Computed values

LDA on r2SCAN+rVV10 geometries predicts that a shorted capacitor of polar (Pca21) Hf0.5Zr0.5O2 (001) between Mo(110) electrodes (8 cation planes thick, ordered alloy, bcc Mo strained to fit the film, abrupt single-domain model, polarization counted from cubic fluorite, with 1/2 O added for each outermost cation at its top interface, at the bottom electrode) (remark: the same calculation in r2SCAN+rVV10 missed its lab check; includes any change in the interface's bonding) has a change in electron Schottky barrier height on polarization reversal (P away from minus toward the electrode) of 0.06 eV.
spin-polarized r2SCAN+rVV10 on geometries relaxed without spin predicts that an MFM capacitor at V = 0 (film: Pca21 Hf0.5Zr0.5O2 (001), both electrodes: TiN (111) with Ti termination) (8 cation planes thick, ordered alloy, rock-salt TiN strained to fit the film, abrupt single-domain model, polarization counted from cubic fluorite, with 1/2 O added and 1/2 H added for each outermost cation at its top interface, at the top electrode) (remark: the same calculation in r2SCAN+rVV10 missed its lab check; includes any change in the interface's bonding) has a change in electron Schottky barrier height on polarization reversal (P away from minus toward the electrode) of -0.26 eV.
LDA on r2SCAN+rVV10 geometries predicts that a shorted capacitor of polar (Pca21) Hf0.5Zr0.5O2 (111) between Ru(0001) electrodes (6 cation planes thick, ordered alloy, hcp Ru strained to fit the film, abrupt single-domain model, polarization counted from cubic fluorite, with Al in place of the metal of the electrode's first plane at its top interface, at the bottom electrode) (remark: the same calculation in r2SCAN+rVV10 missed its lab check; includes any change in the interface's bonding) has a change in electron Schottky barrier height on polarization reversal (P away from minus toward the electrode) of -0.28 eV.
PBEsol on r2SCAN+rVV10 geometries gives a shorted capacitor of tetragonal (P4mm) PbTiO3 (001) between RuO2-ended SrRuO3(001) electrodes (17 cation planes thick, ending in PbO, cubic perovskite SrRuO3 strained to fit the film, abrupt single-domain model, with Ca in place of all the outermost cations at its top interface, at the top electrode) (remark: the same calculation in r2SCAN+rVV10 missed its lab check; sensitive to spin; a band edge is near the Fermi level in r2SCAN+rVV10, so carriers may spill into the film; includes any change in the interface's bonding) a change in electron Schottky barrier height on polarization reversal (P away from minus toward the electrode) of 1.32 eV.
spin-polarized r2SCAN+rVV10 on geometries relaxed without spin gives a shorted capacitor of wurtzite Al0.67Sc0.33N (0001) on Pt(111) and under W-ended WN(0001) (8 cation planes thick, ordered alloy with zigzag chains of the rarer cation, fcc Pt and NiAs-type WN strained to fit the film, abrupt single-domain model, at the top electrode) (remark: the same calculation in r2SCAN+rVV10 missed its lab check; includes any change in the interface's bonding) a change in electron Schottky barrier height on polarization reversal (P away from minus toward the electrode) of -0.78 eV.
PBEsol with a finer k-mesh on r2SCAN+rVV10 geometries predicts that a shorted capacitor of wurtzite Ga0.67Sc0.33N (0001) between Al-ended NiAl(001) electrodes (8 cation planes thick, ordered alloy with zigzag chains of the rarer cation, CsCl-type NiAl strained to fit the film, abrupt single-domain model) (remark: the same calculation in r2SCAN+rVV10 missed its lab check; includes any change in the interface's bonding) has a change in electron Schottky barrier height on polarization reversal (P away from minus toward the electrode) of -0.90 eV.
PBEsol with a finer k-mesh on r2SCAN+rVV10 geometries gives (0001)-oriented wurtzite Ga0.67Sc0.33N between short-circuited zirconium-terminated ZrN(111) electrodes (8 cation planes thick, ordered alloy with zigzag chains of the rarer cation, rock-salt ZrN strained to fit the film, single domain) (remark: the same calculation in r2SCAN+rVV10 missed its lab check; an interface reacted; carriers spilled into the film in r2SCAN+rVV10, so barriers and fields reflect a pinned band edge, not the interface; includes any change in the interface's bonding) a change in electron Schottky barrier height on polarization reversal (P away from minus toward the electrode) of -1.10 eV.
r2SCAN+rVV10 predicts that a shorted capacitor of polar (Pca21) HfO2 (001) between Ir(111) electrodes (8 cation planes thick, fcc Ir strained to fit the film, abrupt single-domain model, polarization counted from cubic fluorite) (remark: this method missed its lab check; the electrode is strained by up to 6.4%; includes any change in the interface's bonding) has a change in electron Schottky barrier height on polarization reversal (P away from minus toward the electrode) of -0.29 eV and an eff. screening length of -0.022 Å.